Calculated properties

compound, symmetry, case, method, remark, result, lab value
intermetallic CaCu4Zn4, I4/m, -, PET-MAD-S 1.6 (machine-learned potential), without LO-TO splitting, highest optical phonon frequency at Γ 281 1/cm, -
NiPSe3, C2/m, "Si substituting for P, 1 in 6", HISS, not the ground state, calculated largest energy gap near the Fermi level 1.840 eV; calculated occupied-unoccupied gap 0.000 eV; net spin magnetisation per cell 11 μ_B; maximum spin magnetic moment on a single atom 1.523 μ_B, undoped NiPSe3 (C2/m): optical gap 1.2 eV
intermetallic LaYAgCu, F-43m, "(110) surface, 10.2 Å film", PBEsol, -, WF 3.02 eV, -
intermetallic YSc2Rh3, P4/mmm, "neutral antisite rhodium on the yttrium sublattice (Rh_Y), 24-atom cell", r²SCAN, -, DOS near E_F (about ±0.4 eV) 0.538 states/eV per atom, -
magnesium yttrium aluminum germanide MgYAlGe2, P3m1, -, PBEsol, -, formation energy -0.51 eV atom⁻¹, -
RuSeTe, P213, -, HSE06, -, formation energy -0.60 eV atom⁻¹, -
UNi2P2, I4/mmm, "neutral Ni vacancy, 25-atom cell, from the pure elements", PET-OMat-S (machine-learned potential), -, E_form 0.81 eV, -
cubic BaSnO3, Pm-3m, "Co substituting for Sn, 1 in 8", r²SCAN, -, net spin magnetisation per cell 5 μ_B; maximum spin magnetic moment on a single atom 3.235 μ_B, -